[r²SCAN, from the optical spectrum] Li8Pr7Ge10 (space group Cmmm): intraband plasma frequency = 1.94 eV
[r²SCAN, from the optical spectrum] Sc3GeTe2 (space group Fddd): intraband plasma frequency = 2.98 eV
[r²SCAN, from the optical spectrum] Sc4Os7Ge6 (space group Im-3m): intraband plasma frequency = 2.42 eV
[PBEsol, from the optical spectrum] CaCr4C4 (space group I4/m), wavelength: 555, thickness: 200: intraband plasma frequency = 2.28 eV
[r²SCAN, from the optical spectrum] Ta4Ni2C (space group Fd-3m): intraband plasma frequency = 1.84 eV
[r²SCAN, from the optical spectrum] ScHf6N (space group C2/c): intraband plasma frequency = 2.10 eV
[r²SCAN, from the optical spectrum] Sc6GeSe5 (space group C2/m): intraband plasma frequency = 4.10 eV
[r²SCAN, from the optical spectrum] Ta2AlC MAX phase (space group P63/mmc): intraband plasma frequency = 5.00 eV